DFT results

[DFT-r2SCAN] lithium ditungstate (Li₂W₂O₇) [P-1, #2]: longest distance from O to its first shell of neighbours = 2.178 Å
[DFT-r2SCAN] LaTiNO₂ [Pmma, #51], 10 GPa: longest distance from O to its first shell of neighbours = 2.032 Å, change in volume = -4.549 %
[DFT-r2SCAN] Sn₂ZrTiO₆ [Pmm2, #25], under uniaxial strain of -3% in the [010] direction: longest distance from O to its first shell of neighbours = 2.088 Å, mean transverse strain = 1.545 %
[DFT-PBEsol] Mg₄ZrTiO₈ [C2/m, #12], under uniaxial strain of +4.5% in the [001] direction: longest distance from O to its first shell of neighbours = 2.132 Å, mean transverse strain = -1.304 %
[DFT-PBE] MgAl2O4 [Imma], -1.2% biaxial strain in the (010) plane: longest distance from O to its first shell of neighbours = 2.038 Å, strain normal to the (010) plane = 0.685 %
[PBE+D3(BJ)] CdSn₅O₆ [Pmm2, #25], -1.5% (001) biaxial strain: longest distance from O to its first shell of neighbours = 2.732 Å, strain normal to the (001) plane = 0.646 %
[DFT-PBE] Na4SnO4 [P-1], +2% uniaxial strain along [001]: longest distance from O to its first shell of neighbours = 2.010 Å, mean transverse strain = -0.578 %
[DFT-PBEsol] zirconium titanate (ZrTiO₄) [Pmn2₁, #31]: longest distance from O to its first shell of neighbours = 2.112 Å
[DFT-r2SCAN] Pb₃ZrTi₂O₉ [Pmm2, #25]: longest distance from O to its first shell of neighbours = 2.124 Å
[DFT-PBEsol] ScCu₃In₂O₆ [C2/m, #12], under uniaxial strain of +0.5% in the [010] direction: longest distance from O to its first shell of neighbours = 1.826 Å, mean transverse strain = -0.125 %
[DFT-r2SCAN] thortveitite-type yttrium pyrosilicate, -3% (100) biaxial strain: longest distance from O to its first shell of neighbours = 1.642 Å, strain normal to the (100) plane = 2.466 %
[DFT-PBEsol] WIr₃O₈ [C2/m, #12], +1.5% (100) biaxial strain: longest distance from O to its first shell of neighbours = 2.050 Å
[DFT-PBE] Al₂TaNbO₈ [Cm, #8], +1% (010) biaxial strain: longest distance from O to its first shell of neighbours = 2.224 Å, strain normal to the (010) plane = -0.651 %
[DFT-PBE] BaSrRu₂O₆ [Amm2, #38]: longest distance from O to its first shell of neighbours = 2.074 Å
[DFT-PBE] Bi4Ti3O12 [C2/m], +0.8% biaxial strain in the (001) plane: longest distance from O to its first shell of neighbours = 2.898 Å, strain normal to the (001) plane = -0.569 %
[DFT-PBE] Cu2NiO4 [Imma], -0.5% biaxial strain in the (001) plane: longest distance from O to its first shell of neighbours = 1.985 Å, strain normal to the (001) plane = 0.718 %
[DFT-PBE] CrVO4-type ferric phosphate, +1% (001) biaxial strain: longest distance from O to its first shell of neighbours = 1.576 Å, strain normal to the (001) plane = -0.752 %
[DFT-PBEsol] rhombohedral BiAlO₃ [R3c, #161] (remark: doubtful): longest distance from O to its first shell of neighbours = 1.971 Å
[DFT-PBE] MnZnTiO₄ [Imma, #74], under uniaxial strain of +0.75% in the [001] direction: longest distance from O to its first shell of neighbours = 2.259 Å, mean transverse strain = -0.270 %
[DFT-PBEsol] Zn₄S₃O [Cm, #8], -1.2% (010) biaxial strain: longest distance from O to its first shell of neighbours = 2.114 Å, strain normal to the (010) plane = 1.151 %
[DFT-PBE] InGaO₃ [Cm, #8], under uniaxial strain of -3.6% in the [010] direction (remark: doubtful: the result may have an error that comes from the set-up or the analysis): longest distance from O to its first shell of neighbours = 2.189 Å
[DFT-PBEsol] TiHfO4 [Cmmm], -0.8% biaxial strain in the (001) plane: longest distance from O to its first shell of neighbours = 2.073 Å, strain normal to the (001) plane = 0.548 %
[DFT-PBEsol] KLiMn₃O₆ [C2, #5], 12 GPa: longest distance from O to its first shell of neighbours = 2.103 Å, change in volume = -11.26 %
[DFT-PBEsol] Ti₂TaNbO₈ [Pm, #6], +1.6% (100) biaxial strain: longest distance from O to its first shell of neighbours = 2.112 Å, strain normal to the (100) plane = -2.124 %
[DFT-PBEsol] silica (SiO₂) [Ima2, #46], under uniaxial strain of +1% in the [100] direction: longest distance from O to its first shell of neighbours = 1.625 Å
[DFT-r2SCAN] TiSiN₂O [Cc, #9], 4 GPa: longest distance from O to its first shell of neighbours = 1.814 Å, change in volume = -4.620 %
[PBE+D3(BJ)] MgSnO₂ [Imma, #74], under uniaxial strain of +1% in the [010] direction: longest distance from O to its first shell of neighbours = 2.227 Å, mean transverse strain = -0.299 %
[DFT-PBEsol] brookite (titanium dioxide), -0.8% (010) biaxial strain: longest distance from O to its first shell of neighbours = 2.051 Å, strain normal to the (010) plane = 0.913 %
[rev-vdW-DF2] Sn₅Ge₃O₈ [Cm, #8], 1 GPa: longest distance from O to its first shell of neighbours = 2.415 Å, change in volume = -3.685 %
[DFT-PBEsol] MoNbTi₂O₈ [C2/m, #12], -1% (010) biaxial strain: longest distance from O to its first shell of neighbours = 2.031 Å, strain normal to the (010) plane = 1.042 %
[DFT-PBE] monoclinic sodium carbonate, +0.75% (001) biaxial strain: longest distance from O to its first shell of neighbours = 1.303 Å, strain normal to the (001) plane = -0.717 %
[DFT-PBE] W₃MoO₁₂ [Pmm2, #25], under uniaxial strain of +0.8% in the [010] direction: longest distance from O to its first shell of neighbours = 1.916 Å, mean transverse strain = -0.313 %